Computed values

DFT-LDA gives NbReB$_4$ [P$\bar{6}$m2] a volume of 9.1 Å3/atom.
r²SCAN+rVV10 predicts that TaNb$_2$P$_3$ [P2/m] (remark: doubtful: it includes the strain energy of another functional's geometry) has a formation energy of -0.66 eV/atom.
DFT (PBE) predicts that cubic InAs [F$\bar{4}$3m] ((001)-plane biaxial strain: +1%) has an energy difference ΔE with respect to the unstrained lattice of 0.954 meV atom⁻¹ and a half-trace of the in-plane stress tensor (compression negative) of 0.653 GPa.
optB88-vdW gives InGaAlSb$_3$ [P3m1] a compression modulus of 42 GPa.
DFT (PBEsol) gives AgCuPt [P3m1] a volume of 14.4 Å3/atom.
GW (G0W0@PBE) gives cubic BaZrO3 [Pm-3m] (started as Amm2) a theoretical min. direct gap of 4.789 eV. In experiments on it, the smallest direct gap is 5.3 eV (cubic perovskite, Γ-Γ).
revPBE predicts that PbTiO3 [Pm-3m] (on the lattice of PbZrO3) has a theoretical bandgap of 1.57 eV.
SCAN gives WSSe [P$\bar{6}$m2] a directionally averaged hole effective mass (harmonic mean) of 0.694 m_e.